Q: What does r2SCAN+rVV10 give for the clean Rh(100) surface after uptake of 0.9 N atoms/nm² (in-plane supercell area: 1.15 nm2) (remark: its electronic state is in doubt; this method missed its lab check on level shifts)?
A: The Φ is 5.25 eV and the work function change relative to the unmodified surface is 0.05 eV.

Task: estimate the RPBE on rescaled r2SCAN geometries result for a free-standing [001] nanowire (d = 1.28 nm) of TiSi₂ (space group Fddd) (crystal axes a, b, c in increasing length, each repeating unit containing 78 atoms as Ti₂₆Si₅₂) (remark: this method missed its lab check on elements' work functions; partly reconstructed from the ideal cut).
Answer: work function Φ 3.74 eV

Q: What does rev-vdW-DF2 give for an adlayer of CoCp on Co/Si-terminated CoSi2(110) (periodic surface cell of 1.62 square nanometres) (remark: a forced packing, past saturation)?
A: The Φ at 4.9 adsorbates per nm² is 4.52 eV and the average QTAIM (Bader) charge per adsorbate at 4.9 nm⁻² is -0.21 e.

Task: estimate the RPBE on rescaled r2SCAN geometries result for a free-standing 3.11 nm thick (110) film of CuAl2 (space group I4/mcm) (29 atomic layers, both faces Al-terminated and cut 1.35 Å above the next Al layer, with 4.9 F atoms/nm² adsorbed in an ordered layer on the top face) (remark: this method missed its lab check on elements' work functions).
Answer: mean work function φ (upper and lower surfaces) 4.25 eV

Q: What does rev-vdW-DF2 give for an Al-terminated NiAl(100) slab with adsorbed Me-amd (1.0 nm² cell, Me-amd: N,N'-dimethylacetamidinate)?
A: The Φ at 1.0 adsorbates per nm² is 3.09 eV, the average QTAIM (Bader) charge per adsorbate at 1.0 nm⁻² is -1.00 e, the Φ at 2.0 adsorbates per nm² is 2.42 eV, the average QTAIM (Bader) charge per adsorbate at 2.0 nm⁻² is -1.03 e, the Φ at 3.0 adsorbates per nm² is 1.94 eV and the average QTAIM (Bader) charge per adsorbate at 3.0 nm⁻² is -1.04 e.

Q: What does RPBE on rescaled r2SCAN geometries give for a freestanding (110) thin film (t = 1.06 nm) of AlOs (space group Pm3̄m) (number of atomic layers N = 5) (remark: this method missed its lab check on elements' work functions)?
A: The work function Φ is 4.75 eV.

Q: What does r2SCAN+rVV10 give for the clean Au(100) surface after uptake of 11.9 Cl atoms/nm² (in-plane supercell area: 1.34 nm2) (remark: a rebuilt layer, which a real surface needn't reach; this method missed its lab check on level shifts)?
A: The Φ is 6.85 eV and the work function change relative to the unmodified surface is 1.73 eV.

Task: estimate the rev-vdW-DF2//r2SCAN+rVV10 result for the clean W(100) surface after uptake of 7.5 F atoms/nm² (in-plane supercell area: 0.80 nm2) (remark: r2SCAN+rVV10 missed its lab check on level shifts; r2SCAN+rVV10's magnetism here may be an artefact).
Answer: Φ 6.15 eV and work function change relative to the unmodified surface 1.58 eV